compound; symmetry; system; method; E_vac − E_CBM [eV]
ordered Cd0.4Zn0.6S0.8Se0.2; Imm2; (100)-oriented surface, 5.9 Å film; r²SCAN+rVV10; 3.82